When Bi2Sn2O7 [C2/m] is calculated with r2SCAN, the mean atomic volume is 17.4 Å3/atom.
When F$_{6}$IrK [R$\bar{3}$m] is calculated with WC, the mean atomic volume is 15.7 Å3/atom.